{"formula": "CoKRbO3", "sg": "No. 39", "xc": "r²SCAN+U", "largest atomic moment [μB]": 2.84, "magnetisation [T]": 0.00, "lead of parallel spins over the best other order [meV per magnetic atom]": -308}
{"formula": "Be3Sc4Ge4", "sg": "No. 156", "xc": "r²SCAN", "density [g/cm³]": 4.51, "energy above competing phases [meV/atom]": 99, "cohesive energy [eV/atom]": 4.51, "states at Fermi level [per eV per atom]": 0.41}
{"formula": "TaTlCs2S4", "sg": "No. 36", "xc": "r²SCAN+rVV10", "density [g/cm³]": 4.87, "energy above competing phases [meV/atom]": 32, "cohesive energy [eV/atom]": 4.33}
{"formula": "TlFr2Br5", "sg": "No. 123", "xc": "r²SCAN+rVV10", "computed least direct gap [eV]": 1.16}
{"formula": "MnAgF3", "sg": "No. 167", "case": "start: HSE06", "xc": "G₀W₀@HSE06", "band gap by G0W0 from HSE06 [eV]": 4.81, "least direct gap within one spin by G0W0 from HSE06 [eV]": 4.90, "splitting of the conduction edge between the spins by G0W0 from HSE06 [eV]": 0.00, "splitting of the valence edge between the spins by G0W0 from HSE06 [eV]": 0.00}
{"formula": "AgRbTe2", "sg": "No. 139", "xc": "r²SCAN+rVV10", "volume [Å³ per atom]": 32.8}
{"formula": "ε-Ni3N", "xc": "r²SCAN", "density [g/cm³]": 8.22, "energy above competing phases [meV/atom]": 31, "cohesive energy [eV/atom]": 4.66, "states at Fermi level [per eV per atom]": 0.53, "measured": "Ni3N (hexagonal, P6322): density 7.66 g/cm³"}
{"formula": "LaPtZn2", "sg": "Pnma", "case": "no spin", "xc": "r²SCAN", "density [g/cm³]": 9.66, "cohesive energy [eV/atom]": 3.87, "states at Fermi level [per eV per atom]": 0.428}